Calculations on the orthorhombic Hf2NiCu (010) surface (space group Amm2, orthorhombic) (film thickness 4.8 Å) with optB88-vdW (remark: doubtful: it includes the strain energy of another functional's geometry) yield a surface energy per unit area of 1.99 J m-2.